First-principles data

| formula | case | functional | remark | result |
|---|---|---|---|---|
| hydroxylated bixbyite In2O3(111) (3.4 bridging OH per nm²) with adsorbed ZrCl4 | molecular adsorbate, areal density 0.56 nm⁻² | r2SCAN+rVV10 | at best metastable, as a reacted form is lower in r2SCAN+rVV10; a bond of the surface opens | net Bader charge on the adsorbate -0.16 e; vacuum level shift on adsorption 1.19 eV |
| amorphous InGaZnO4 (cooled at 270 K/ps) | O atom (bonded to 2 In, 1 Ga and 1 Zn; 3.20 Å from the defect) at interstitial H (charge -1; as a hydroxyl; nearest metals Zn at 2.6 Å, Zn at 2.7 Å, Zn at 2.8 Å, In at 2.9 Å and In at 3.3 Å) | DFT (r2SCAN) | such values missed their lab check; a learned potential made the glass; metals trap two of the electrons, and in HSE06 such forms are almost never as stable as charge +1; includes a lasting rearrangement of the glass; the sign means little, as η is near 1 | quadrupole coupling C_Q of ¹⁷O -1.15 MHz; field-gradient asymmetry η 0.94 |
| bare anatase TiO2(101) | ordered monolayer of the thiol C12H23F3S (R-SH → RS* + H*, R = 12,12,12-trifluorododecyl, H* on a surface anion) | optB88-vdW on rev-vdW-DF2 geometries | this kind of calculation missed its lab check; at one density or more, protons moved, so the layer isn't quite the equation's product | packing density with the lowest energy per molecule (out of 2.58, 3.45 and 3.88) 2.58 molecules/nm² |
| SiO2(101) (α-cristobalite, 4.9 single silanols/nm²) | band of the bend of OH bonded to Ga and Si (one mode per cell) at the reacting site after the step O-H* + GaMe3 → O-GaMe2* + CH4, 1.6 nm² surface cell | r2SCAN+rVV10 | not checked against measurements; the product may have lower forms | infrared intensity (per cell, field normal to the surface) 77 km/mol |